Computed values

With r²SCAN, we obtain for YbNb2O6 (C2/m) an absolute local spin moment on Yb including SOC of 0.19 μ_B and a total spin magnetic moment with spin-orbit coupling of 0.07 μB per formula unit.